DFT results

* CrVMoN3 [P3m1, no. 156], cell parameters taken from CrVZrN3: PBEsol+DMFT largest screened d-shell local moment in the paramagnetic phase 2.125 μ_B, instantaneous d-shell moment (maximum over sites) 2.623 μ_B
* Co2RhAl [P4/mmm, no. 123]: PBEsol+DMFT largest screened d-shell local moment in the paramagnetic phase 0.825 μ_B, instantaneous d-shell moment (maximum over sites) 1.613 μ_B, m*/m_band 2.290
* CoPt2Ni5 [Cmmm, no. 65]: PBEsol+DMFT largest screened d-shell local moment in the paramagnetic phase 1.326 μ_B, instantaneous d-shell moment (maximum over sites) 1.789 μ_B, m*/m_band 2.270
* ScPd2 [Fd-3m, no. 227]: PBEsol+DMFT largest screened d-shell local moment in the paramagnetic phase 0.000 μ_B, instantaneous d-shell moment (maximum over sites) 0.694 μ_B, m*/m_band 1.013
* Mn3B4 [Immm, no. 71], under biaxial strain of -2.4% in the (100) plane, other dimensions fixed: PBEsol+DMFT largest screened d-shell local moment in the paramagnetic phase 1.029 μ_B, instantaneous d-shell moment (maximum over sites) 2.098 μ_B, m*/m_band 2.604
* Lu3PdNi2 [P4/mmm]: PBEsol+DMFT largest screened d-shell local moment in the paramagnetic phase 0.074 μ_B, instantaneous d-shell moment (maximum over sites) 1.011 μ_B, m*/m_band 1.136
* SnPdTe3Se [P3m1, no. 156]: PBEsol+DMFT largest screened d-shell local moment in the paramagnetic phase 0.014 μ_B, instantaneous d-shell moment (maximum over sites) 0.847 μ_B, m*/m_band 1.009
* Hf2MoSe2Te4 [P3m1, no. 156]: PBEsol+DMFT largest screened d-shell local moment in the paramagnetic phase 0.204 μ_B, instantaneous d-shell moment (maximum over sites) 1.849 μ_B, m*/m_band 1.096
* CrFePt2 [Pmma, no. 51]: PBEsol+DMFT largest screened d-shell local moment in the paramagnetic phase 2.134 μ_B, instantaneous d-shell moment (maximum over sites) 2.563 μ_B
* dicobalt carbide [Pnnm, no. 58], ε_[100] = -2.25%, uniaxial: PBEsol+DMFT largest screened d-shell local moment in the paramagnetic phase 0.204 μ_B, instantaneous d-shell moment (maximum over sites) 1.449 μ_B, m*/m_band 1.495
* Ba2NiLi3Si2 [P3m1, no. 156]: PBEsol+DMFT largest screened d-shell local moment in the paramagnetic phase 0.112 μ_B, instantaneous d-shell moment (maximum over sites) 0.935 μ_B, m*/m_band 1.180
* ScV2Ga4 [I4/mmm, no. 139], pressure: 8 GPa: PBEsol+DMFT largest screened d-shell local moment in the paramagnetic phase 0.259 μ_B, instantaneous d-shell moment (maximum over sites) 1.895 μ_B, m*/m_band 1.243
* 2H-niobium diselenide, ε_[1-100] = +1.5%, uniaxial: PBEsol+DMFT largest screened d-shell local moment in the paramagnetic phase 0.308 μ_B, instantaneous d-shell moment (maximum over sites) 1.714 μ_B, m*/m_band 1.221
* Tl2CrFCl3 [Immm, no. 71]: PBEsol+DMFT largest screened d-shell local moment in the paramagnetic phase 3.921 μ_B, instantaneous d-shell moment (maximum over sites) 3.959 μ_B
* BaFe4O7 [P63/m, no. 176], ε_[1-100] = +0.75%, uniaxial: PBEsol+DMFT (remark: not the ground state) largest screened d-shell local moment in the paramagnetic phase 4.721 μ_B, instantaneous d-shell moment (maximum over sites) 4.747 μ_B
* V4InAlC2 [P-6m2, no. 187], pressure: 6 GPa: PBEsol+DMFT largest screened d-shell local moment in the paramagnetic phase 0.171 μ_B, instantaneous d-shell moment (maximum over sites) 1.805 μ_B, m*/m_band 1.215
* C6H18Cr2N12 [R-3, no. 148]: PBEsol+DMFT largest screened d-shell local moment in the paramagnetic phase 3.100 μ_B, instantaneous d-shell moment (maximum over sites) 3.255 μ_B
* Ti2GeN [R-3m, no. 166]: PBEsol+DMFT largest screened d-shell local moment in the paramagnetic phase 0.135 μ_B, instantaneous d-shell moment (maximum over sites) 1.559 μ_B, m*/m_band 1.199
* Co2FeSi [Pm-3m, no. 221]: PBEsol+DMFT largest screened d-shell local moment in the paramagnetic phase 2.515 μ_B, instantaneous d-shell moment (maximum over sites) 2.742 μ_B
* TiAl7 [Fm-3m, no. 225]: PBEsol+DMFT largest screened d-shell local moment in the paramagnetic phase 0.279 μ_B, instantaneous d-shell moment (maximum over sites) 1.709 μ_B, m*/m_band 1.109
* CrW3C2N2 [P3m1, no. 156]: PBEsol+DMFT largest screened d-shell local moment in the paramagnetic phase 0.187 μ_B, instantaneous d-shell moment (maximum over sites) 1.924 μ_B, m*/m_band 1.108
* TaNi2Al3 [P4/mmm, no. 123]: PBEsol+DMFT largest screened d-shell local moment in the paramagnetic phase 0.045 μ_B, instantaneous d-shell moment (maximum over sites) 0.926 μ_B, m*/m_band 1.095
* Hf3Fe2Ni [I4/mmm, no. 139]: PBEsol+DMFT largest screened d-shell local moment in the paramagnetic phase 0.256 μ_B, instantaneous d-shell moment (maximum over sites) 1.684 μ_B, m*/m_band 1.288
* CaWMnP2 [I-4m2, no. 119], ε_[100] = -2%, uniaxial: PBEsol+DMFT largest screened d-shell local moment in the paramagnetic phase 2.202 μ_B, instantaneous d-shell moment (maximum over sites) 2.699 μ_B